Simulation summary

DFT (PBEsol) run on SrCa2MgPb2 intermetallic (Pmn2_1, #31), (100) slab, slab thickness = 10.2 Å finished: electron work function = 2.69 eV
PET-OMat-S (machine-learned potential) run on M'-YTaO4 (P2/c), (010) surface, 16.3 Å film finished: specific surface energy = 0.60 J/m²
optB88-vdW run on GeSb2Te4 (R3m, #160), neutral missing Te atom (next to 3 Sb), 28-atom cell, chemical potentials of the pure elements finished: formation enthalpy = 1.51 eV
SevenNet-0 (machine-learned potential) run on ZnSnN2 (R3m), O substituting for N (next to 3 Sn and 1 Zn), 1 in 14 finished: substitutional energy = -2.36 eV
HSE06 hybrid DFT run on ordered W0.5Mo0.5SSe, Bi atom occupying a Se lattice site (next to 1 Mo and 2 W) in a sheet, 1 in every 12 substituted (remark: doubtful) finished: IP = 6.18 eV
r2SCAN meta-GGA run on vacancy-ordered double perovskite Cs2SnCl6 (Fm-3m) finished: unit-cell parameter a = 10.46 Å, theoretical density = 3.469 g cm⁻³, nearest-neighbor distance averaged over all atoms = 2.731 Å, shortest interatomic distance = 2.454 Å [experimental value: a = 10.37 Å (K2PtCl6 type (J1_1))]
DFT (PBEsol) run on zinc blende AlAs, neutral As antisite on the Al site, 54-site supercell, μ_As at the As-rich limit (remark: doubtful: it includes the strain energy of another functional's geometry) finished: formation enthalpy = 1.25 eV
PET-OMAD-S (machine-learned potential) run on ordered Ga0.5Al0.5As (Pmc2_1, #26), (010) slab, slab thickness = 6.9 Å finished: specific surface energy = 0.68 J/m²